formula & symmetry & system & method & remark & highest zone-center phonon [cm-1] \\
\hline
Tl6AlGaPtO8 & F-43m & - & MACE-MPA-0 (machine-learned potential) & without LO-TO splitting & 556 \\
SrClI & C2/m & - & rev-vdW-DF2 & without LO-TO splitting & 197 \\
TiZnIn2 & P4/mmm & - & SevenNet-l3i5 (machine-learned potential) & without LO-TO splitting & 183 \\
C10H4F3NO2S & P21/c & pressure: 2 GPa & r2SCAN+D3(BJ) & without LO-TO splitting & 3296 \\
SnMg2F6 & P-62m & - & SevenNet-0 (machine-learned potential) & without LO-TO splitting & 413 \\
LaPdGaSi & Cmcm & - & PBEsol & without LO-TO splitting & 321 \\
CoAgSn6 & R-3 & - & HSE06 & without LO-TO splitting & 262 \\
TaNb2VN4 & Pmm2 & +3% equibiaxial strain in (001) & PBEsol & without LO-TO splitting & 620 \\
Sc4IrCoNi2 & R-3m & - & MACE-MPA-0 (machine-learned potential) & without LO-TO splitting & 234 \\
Re3MoS4Te4 & R3m & - & MACE-MPA-0 (machine-learned potential) & without LO-TO splitting & 398 \\
BeCd6Te7 & R3 & - & r²SCAN & without LO-TO splitting & 399 \\
AgZn5 & P4/mmm & - & HSE06 & without LO-TO splitting & 168 \\
Nb3Mo2Cu2 & R3m & - & PET-OMAD-S (machine-learned potential) & without LO-TO splitting & 240 \\
Pb2CuWO6 & C2/m & - & CHGNet 0.3.0 (machine-learned potential) & without LO-TO splitting & 750 \\
Mn5Ni & P-62m & - & PET-OMat-S (machine-learned potential) & without LO-TO splitting & 274 \\
Cd2SbCl & R3m & - & r²SCAN & without LO-TO splitting & 177 \\